Computed values

Crystal; Symmetry; Method; Result
intermetallic Sc12Co6Pt; Im-3; DFT (r2SCAN); "electrons per atom (filled shells, Sc 3d) 1.9; band centre from the Fermi level (filled shells, Sc 3d) -1.52 eV; electrons per atom (filled shells, Co 3d) 8.0; band centre from the Fermi level (filled shells, Co 3d) -1.93 eV; electrons per atom (filled shells, Pt 5d) 9.1; band centre from the Fermi level (filled shells, Pt 5d) -3.26 eV"
ClO4Tm3; Cmcm; DFT (r2SCAN); "electron density of states mass 0.45 m_e; effective density of conduction states at 300 K 7.6e+18 per cm³; distance to the next conduction band 0.77 eV; hole mass 2.0 m_e; hole density of states mass 2.0 m_e; effective density of valence states at 300 K 7.2e+19 per cm³"
ZnIn2Cl4; P21; r²SCAN+rVV10; "field gradient Vzz (Zn) -1.11 ×10²¹ V/m²; field gradient's asymmetry (Zn) 0.69; quadrupole coupling size (Zn) 3.27 MHz; highest NQR line (Zn) 0.911 MHz"
GeMn4S8; R-3m; DFT (r2SCAN); "log moment slope with log volume 0.39; hydrostatic bulk modulus 44.9 GPa"
α-bismuth orthoarsenate; -; DFT (r2SCAN); "mean Bader charge (Bi) 2.13 e; mean Bader charge (As) 2.81 e; mean Bader charge (O) -1.23 e"
BHKO9P2V; P-1; r²SCAN+U; "shear modulus 40.0 GPa; Young's modulus 100 GPa; Poisson ratio 0.26; density 2.97 g/cm³; hydrostatic bulk modulus 64.5 GPa; universal anisotropy index 0.79"
lanthanum manganese nickel phosphide (LaMnNiP2); I-4m2; DFT (r2SCAN); volume 17.2 Å³ per atom
hafnium platinum germanide (HfPt7Ge2); I4/mmm; DFT (r2SCAN); "permittivity at 633 nm (ε1) 16; permittivity at 633 nm (ε2) 30"
KPuO(AsO4); C2/c; DFT (r2SCAN); magnetic moment 0.50 μB per atom
intermetallic ScZrAu2Zn2; P-3m1; DFT (r2SCAN); "interband ε2 (0.5 eV) 51; interband ε2 (0.75 eV) 41; interband ε2 (1 eV) 32; interband ε2 (1.25 eV) 19; interband ε2 (1.5 eV) 18; interband ε2 (2 eV) 18"
cesium erbium neptunium selenide (Cs2Er2NpSe6); C2/m; r²SCAN+rVV10; "electron mass (along b) 2.4 m_e; electron mass (along a) 5.7 m_e"
lanthanum vanadium oxide (LaV3O9); C222_1; hybrid DFT (HSE06); calculated band gap 4.14 eV